RuBN2 (space group P-6m2) | DFT (r2SCAN) (remark: doubtful: it includes the strain energy of another functional's geometry) | ΔH_f 0.65 eV atom⁻¹
ordered Hf0.2Ti0.8N (space group R-3m) | DFT-PBEsol | ΔH_f -1.94 eV atom⁻¹
Na2Li2OS (space group R-3m) | MACE-MPA-0 (machine-learned potential) | ΔH_f -1.15 eV atom⁻¹
zinc-blende BP (space group F-43m) | MACE-MPA-0 (machine-learned potential) | ΔH_f -0.41 eV atom⁻¹; vs lab value: formation enthalpy = -115.5 kJ/mol, or -0.5985 eV/atom (cubic, 298 K)
Ti2Sn (space group P63/mmc) | RPBE (remark: doubtful: it includes the strain energy of another functional's geometry) | ΔH_f -0.26 eV atom⁻¹
rutile SnO2 (space group P42/mnm) | rSCAN (remark: doubtful: it includes the strain energy of another functional's geometry) | ΔH_f -1.92 eV atom⁻¹; vs lab value: formation enthalpy = -138.8 kcal/mol (rutile)
BiAlO3 (space group P4mm) | MACE-MPA-0+D3(BJ) (machine-learned potential) | ΔH_f -2.34 eV atom⁻¹
WNbCN (space group Pm) | DFT (r2SCAN) | ΔH_f -0.41 eV atom⁻¹
Sr2ZrSnO6 (space group P4/mbm) | DFT (r2SCAN) (remark: doubtful: it includes the strain energy of another functional's geometry) | ΔH_f -3.08 eV atom⁻¹
AlBP2 (space group P1), P1 order | PET-OMat-S (machine-learned potential) | ΔH_f -0.26 eV atom⁻¹
Pb2TiNbO6 (space group P4/mmm) | DFT-PBE | ΔH_f -2.18 eV atom⁻¹
1T-lithium vanadium disulfide | DFT (r2SCAN) (remark: not the ground state) | ΔH_f -1.38 eV atom⁻¹